Simulation summary

initially clean Ru(0001) after adsorption of 5.3 I atoms per nm² (0.76 nm² supercell) was studied in r2SCAN+rVV10 (remark: from a provisional projection), where its avg. I-Ru ICOHP (fcc hollow, added I bonded to 3 Ru) equals -1.75 eV and its avg. I-Ru ICOBI bond order (fcc hollow, added I bonded to 3 Ru) equals 0.31.